First-principles data

## (101) surface of α-cristobalite SiO2 bearing 2.4 trimethylsiloxy and 2.4 OH groups per square nanometer, surface O atom (bonded to H and Si, and to Hf of the adsorbate; 3.3 Å below the adsorbate-free surface's top heavy atom) beside intact adsorbed HfF4, adsorbed at a surface density of 0.61 × 10¹⁴ per cm²
HSE06 ΔSCF on r2SCAN+rVV10 geometries results
remark: its lab check passed, but had no case like this; one of several forms of this termination
binding energy E_b of the oxygen 1s level with respect to the vacuum level of the surface without adsorbates (calibrated to one measured line): 539.08 eV
ΔBE(O 1s) vs. the substrate peak: 1.85 eV

## hydroxylated monoclinic HfO2 (-111) facet with 2.3 terminal OH and 2.3 μ-OH groups per nm², O atom (in C5MoO5; bonded to C, and to Hf of the surface; one of 2 alike) of the adsorbed product of the step Mo(CO)6 → Mo(CO)5* + CO, adsorbed at a surface density of 0.76 × 10¹⁴ per cm²
HSE06 ΔSCF on r2SCAN+rVV10 geometries results
remark: its lab check passed, but had no case like this; the product may have lower forms
binding energy E_b of the oxygen 1s level with respect to the vacuum level of the surface without adsorbates (calibrated to one measured line): 538.44 eV
ΔBE(O 1s) vs. the substrate peak: 3.25 eV